DFT results

According to DFT-PBEsol, GaNZr₃(110) (Cmcm, no. 63) (thickness t = 12.9 Å) has a work function φ of 3.4 eV. According to vdW-DF3-opt1, a (100) film of ZrIn3 (about 11 Å thick) has a work function φ of 4.3 eV. At the BLYP level, BaRh₂Sn(101̄0) (P6₃/mmc, no. 194) (thickness t = 11.8 Å) shows a work function φ of 2.3 eV. According to mBEEF, AgCoHf₄(110) (P4/mmm, no. 123) (thickness t = 6.7 Å) (remark: doubtful) has a work function φ of 3.9 eV. According to HISS, CaInMg(100) (P4/nmm, no. 129) (thickness t = 13.3 Å) has a work function φ of 3.2 eV. According to DFT-PBEsol, Fe₂SnU₂(100) (P4/mbm, no. 127) (thickness t = 7.2 Å) has a work function φ of 3.3 eV. According to DFT (r2SCAN), CaGaRhSr(112̄0) (R3m, no. 160) (thickness t = 8.5 Å) has a work function φ of 3.0 eV. According to DFT-PBEsol, Au₆Cu₅In(001) (P2/m, no. 10) (thickness t = 6.6 Å) has a work function φ of 5.1 eV. At the v2-sregTM level, a sheet of TaMn2S6 (C2/m) (2 layers) shows a work function φ of 5.4 eV. At the DFT (r2SCAN) level, GaSc₃(0001) (P6₃/mmc, no. 194) (thickness t = 9.8 Å) shows a work function φ of 3.7 eV. At the HSE03 level, FeGeNb(010) (Pnma, no. 62) (thickness t = 7.6 Å) shows a work function φ of 4.4 eV. According to DFT (r2SCAN), the (11-20) surface of IrCo2Ag (R-3m) (6.6 Å film) has a work function φ of 4.4 eV. At the HISS level, As₅HfLa₄(100) (I4, no. 79) (thickness t = 4.7 Å) shows a work function φ of 3.1 eV. According to hybrid DFT (HSE06), the (101) surface of ScTi4Ir5 (P4/mmm) (8.7 Å film) has a work function φ of 3.7 eV. At the DFT-PBEsol level, ScSnZn(010) (Pnma, no. 62) (thickness t = 6.4 Å) shows a work function φ of 4.2 eV. At the DFT-PBEsol level, a thin (100)-oriented layer of FeNiPt₂ (thickness of about 9 Å, with substitution of the outermost Fe by Mn) shows a work function φ of 5.0 eV. At the WC level, AlMnPtRh(110) (F4̄3m, no. 216) (thickness t = 6.4 Å) shows a work function φ of 4.8 eV. At the DFT-PBEsol level, a thin (100)-oriented layer of PdSb₂Zr (thickness: approx. 8 Å, indexing: ordered cell, substitution: As for outermost Sb) shows a work function φ of 4.5 eV. According to hybrid DFT (HSE06), Al₂Ru₃Ti(010) (Cmmm, no. 65) (thickness t = 6.3 Å) has a work function φ of 4.7 eV. According to hybrid DFT (HSE06), BaCaZn(110) (I4mm, no. 107) (thickness t = 13.6 Å) has a work function φ of 2.6 eV. According to DFT (LDA), B2 uranium monoarsenide(110) (thickness t = 9.8 Å) has a work function φ of 3.7 eV. At the r²SCAN+SOC level, orthorhombic palladium monogermanide(110) (thickness t = 6.1 Å) shows a work function φ of 4.6 eV. At the DFT-PBEsol level, the (010) surface of V4Rh (C2/m) (8.3 Å film) shows a work function φ of 4.6 eV. At the TM level, Ge₂Ni₂Zr(100) (P4/nmm, no. 129) (thickness t = 7.6 Å) shows a work function φ of 4.2 eV. According to DFT (r2SCAN), a sheet of Zr2NbSe6 has a work function φ of 5.2 eV. At the HISS level, MgRhSb(110) (F4̄3m, no. 216) (thickness t = 13.1 Å) shows a work function φ of 4.2 eV. According to HISS, AlMg₃Zn(110) (C2/m, no. 12) (thickness t = 16.7 Å) has a work function φ of 3.8 eV. At the DFT-PBEsol level, C₂GeSZr₄(112̄0) (P6̄m2, no. 187) (thickness t = 8.4 Å) shows a work function φ of 3.3 eV. According to DFT-PBEsol, CoCuNi₂(112̄0) (R3̄m, no. 166) (thickness t = 4.9 Å) has a work function φ of 4.5 eV. At the TASK level, Au₃Sc(100) (Pmmn, no. 59) (thickness t = 9.6 Å) shows a work function φ of 4.0 eV. According to SOGGA, LaRu(112̄0) (P6₃/mmc, no. 194) (thickness t = 4.9 Å) has a work function φ of 2.1 eV. At the hybrid DFT (HSE06) level, CoGeZr₂(100) (P2₁/m, no. 11) (thickness t = 10.1 Å) shows a work function φ of 3.4 eV.